## ZnAl2GeAs4 (space group I-42m), start: r²SCAN
G₀W₀@r2SCAN results
minimum direct gap from r²SCAN-based G₀W₀: 1.95 eV
G₀W₀/r²SCAN gap difference Eg(direct) − Eg(fundamental): 0.19 eV

## Ta2ZnAl5 (space group P4/mmm), spin-orbit: if heavy
the Boltzmann equation for a metal (on r2SCAN's electron-phonon coupling, with PBEsol's spin-orbit correction) results
intrinsic (phonon-limited) resistivity ρ at room temperature: 26.97 μΩ-cm
phonon-limited resistivity at room temperature along the most conductive direction (r2SCAN, with any spin-orbit correction): 22.46 μΩ-cm
resistivity anisotropy ρ_max/ρ_min (r2SCAN, with any spin-orbit correction): 2.01
conduction-electron mean free path at room temperature calculated with r2SCAN plus any correction for spin-orbit interaction: 11.2 nm
electron transport relaxation time τtr at room temperature (Drude model, r2SCAN, incl. any SOC correction): 25.3 fs
electrical resistivity of a square nanowire 8 nm wide at room temperature (r2SCAN, with any SOC correction): 54.6 μΩ-cm

## MgAg3 (space group Pmmn)
DFT (r2SCAN) results
ρ: 8.28 g/cm3
decomposition energy ΔEd (compound minus competing phases): -7 meV/atom
cohesive energy: 2.71 eV per atom
total DOS at the Fermi energy: 0.26 per eV per atom

## LiAlGe6 (space group P-1), (-111) slab
r2SCAN+rVV10 results
surface formation energy: 1.06 J/m^2

## Ba2MoO5 (space group Pna21)
DFT (r2SCAN) results
ρ: 6.04 g/cm3
decomposition energy ΔEd (compound minus competing phases): -35 meV/atom
cohesive energy: 5.81 eV per atom

## BaIr2BeB (space group I4mm)
DFT (r2SCAN) results
mean atomic volume: 18.7 A^3/atom

## Y2IrO6 (space group P21/c)
DFT (r2SCAN) results
maximum magnetic moment on an individual atom: 1.13 Bohr magnetons
magnetic polarization J: 0.00 T
FM stabilisation energy against the most favourable competing order: -30 meV per magnetic atom

## TlSc2InTe3Se (space group R3m)
DFT (r2SCAN) results
net magnetic moment μ: 0.00 μB per atom